Calculated properties

compound; space group; system; method; remark; result
At2Br; -; I incorporated on the Br sublattice in a sheet, 1 in 12; r²SCAN; -; "b lattice parameter 12.79 Å; thickness between the outermost atoms 4.518 Å; average bond length at the dopant site (2 nearest neighbors) 2.998 Å; areal strain based on area per atom 0.143 %"
NiS6F2; P-1; -; rev-vdW-DF2; -; "b lattice parameter 6.844 Å; unit cell dimension c 6.854 Å; calculated density 2.865 g/cm^3; mean nearest-neighbour distance 1.980 Å; average distance between S and its 2 nearest neighbours 2.107 Å"
BaNiGa2; P21/m; -; r²SCAN; -; "b lattice parameter 7.092 Å; unit cell dimension c 6.382 Å; calculated density 6.355 g/cm^3; mean nearest-neighbour distance 2.644 Å; average distance between Ni and its 6 nearest neighbours 2.472 Å"
La3AuO6; P2/m; -; r²SCAN; doubtful: two programs disagree under PBEsol; "b lattice parameter 5.750 Å; mean nearest-neighbour distance 2.185 Å; average distance between Au and its 4 nearest neighbours 2.010 Å"